{"compound": "diamond-cubic germanium", "system": "Cd_Ge center, at the measured lattice, charge 0, spin 1, about C3v symmetry, nucleus: Ge with 4 Ge at 2.45 Å, 6.12 Å from the atom with the most spin, mean of 6 alike", "method": "r²SCAN on HSE06 geometries", "remark": "probably depends on the cell's size; sensitive to the k-mesh; the isotropic part lacks core polarization", "isotropic ⁷³Ge hyperfine coupling a [MHz]": -0.69, "axial ⁷³Ge hyperfine coupling b (A∥ = a + 2b) [MHz]": -0.60}
{"compound": "the gas-phase reaction Ru(C2H5)Cp(CO)2 + C6H5OH → Ru(OC6H5)Cp(CO)2 + C2H6", "system": "second reactant: a molecular model of a phenolic hydroxyl; surface modeled: an oxidised carbon mask, or a resist", "method": "ωB97X-D3(BJ)", "transition-state entropy at 298 K and 1 bar (relative to the separated reactants, singlet path, step 2 of 2) [J/(mol K)]": -169.6, "zero-point contribution to the transition-state enthalpy (relative to the separated reactants, singlet path, step 2 of 2) [kJ/mol]": -0.2}
{"compound": "Ti-O bond breaking by H3PO4(aq) in TiO2 modeled as a Ti(OH)3-OTi(OH)3 cluster", "system": "4 further explicit waters, etchant at 1 mol/L, a path on which the metal first binds the new group", "method": "ωB97M-V/C-PCM//B3LYP-D4", "remark": "this method missed its lab check; a lower path may exist; the metal has fewer neighbors than in many solids, so may react far more easily than its film; the metal may hold too few waters; ωB97M-V's barriers on metals are below measured ones; forms with a further bridge, which can be much lower, were left out", "Gibbs energy barrier at 25 °C (largest rise from the reactants or any minimum reached first) [kJ/mol]": 47.9, "log10 of the Eyring rate per bond in s⁻¹ (25 °C, 1 mol/L of etchant)": 4.4}
{"compound": "amorphous In-Zn-O with In:Zn = 1:3", "system": "Zn atom (bonded to 4 O; 3.94 Å from the defect) at an O vacancy (charge +2; the missing O was bonded to 1 In and 3 Zn; nearest metals Zn at 2.4 Å, In at 2.4 Å, Zn at 2.5 Å, Zn at 2.7 Å and Zn at 2.9 Å)", "method": "r²SCAN", "remark": "such values missed their lab check; a learned potential made the glass; the sign means little, as η is near 1", "quadrupole coupling C_Q of ⁶⁷Zn [MHz]": -22.2, "field-gradient asymmetry η": 0.90}
{"compound": "amorphous Ga-Zn-O with Ga:Zn = 5:1", "system": "O atom (bonded to 2 Ga and 1 Zn; 3.59 Å from the defect) at interstitial H (charge +1; as a hydroxyl; nearest metals Ga at 2.5 Å, Ga at 2.6 Å, Ga at 2.6 Å, Ga at 2.7 Å and Ga at 3.3 Å)", "method": "r²SCAN", "remark": "such values missed their lab check; a learned potential made the glass; includes a lasting rearrangement of the glass", "quadrupole coupling C_Q of ¹⁷O [MHz]": 5.57, "field-gradient asymmetry η": 0.30}
{"compound": "attack of HF2⁻(aq) that breaks the Zr–O bond of Zr(OSiH3)2(OH)-OSiH3 (a cluster representing zirconium silicate)", "system": "3 further explicit waters, etchant at 1 mol/L, a path on which the metal first binds the new group", "method": "PBE0-D3(BJ)/SMD//B3LYP-D4", "remark": "this method missed its lab check; includes the metal's uptake of water; the metal may hold too few waters; forms with a further bridge, which can be much lower, were left out", "Gibbs energy of the reactant complex relative to the separated reactants (25 °C) [kJ/mol]": -23.3, "Gibbs energy of the first transition state relative to the separated reactants (Zr-F forms and Zr-O breaks, 25 °C) [kJ/mol]": 32.7, "Gibbs energy of the first intermediate relative to the separated reactants (with the bond whole and a new group other than water on the metal, 25 °C) [kJ/mol]": -58.0, "Gibbs energy of the second transition state relative to the separated reactants (Zr-F forms and Zr-O breaks, 25 °C) [kJ/mol]": -8.8, "Gibbs energy of the second intermediate relative to the separated reactants (with the bond whole and a new group other than water on the metal, 25 °C) [kJ/mol]": -81.7, "Gibbs energy of the third transition state relative to the separated reactants (H transfer, 25 °C) [kJ/mol]": -49.9}
{"compound": "aqueous-phase attack of the H2PO4⁻ ion that cleaves the Si–N bond of SiH(OH)2-NHSiH3 (a cluster representing silicon nitride)", "system": "3 further explicit waters, etchant at 1 mol/L, associative path", "method": "ωB97M-V/C-PCM//B3LYP-D4", "remark": "this method missed its lab check; ωB97M-V's Si-N barriers are far below those from measured etch rates", "Gibbs energy barrier at 25 °C (largest rise from the reactants or any minimum reached first) [kJ/mol]": 59.7, "log10 of the Eyring rate per bond in s⁻¹ (25 °C, 1 mol/L of etchant)": 2.3}
{"compound": "4H-SiC:Pb (P63mc, 1.56% of C sites, [Pb] = 7.6×10²⁰ cm⁻³)", "system": "periodic array of neutral dopants, site beside 4 Si (hexagonal), at the undoped r2SCAN lattice, site symmetry 3m, no spin-orbit coupling", "method": "r²SCAN", "remark": "not checked against measurements; another form is close in energy, and other methods may prefer it", "shift on doping of the lowest level into which the conduction band edge splits [eV]": -0.210, "spectral weight of the lowest level into which the conduction band edge splits [%]": 25, "shift on doping of the second-lowest level into which the conduction band edge splits [eV]": 0.039, "spectral weight of the second-lowest level into which the conduction band edge splits [%]": 70}